At the HSE level, NaMgNbO4 in P3 shows a theoretical band gap of 5.02 eV. According to r²SCAN, Pt2Be in I4/mmm has a formation energy of -0.59 eV atom⁻¹.